At the PET-OMat-S (machine-learned potential) level, the point defect Sn_Ti in TiRb2F5 (P4/mmm, tetragonal) (site fraction 1/4) shows an energy of substitution of 3.4 eV.